Simulation summary

Formula; Symmetry; Functional; Theoretical energy gap [eV]
tetragonal Ag2GeHgTe4; I-4, no. 82; PBE0; 1.09